spinel CuZr2S4 (100) surface by RPBE => ΔE_ads of undissociated NH3 at the RPBE level -0.79 eV
Sr2LaAu3 (Cmmm), (010) surface by RPBE => ΔE_ads of undissociated NH3 at the RPBE level -0.46 eV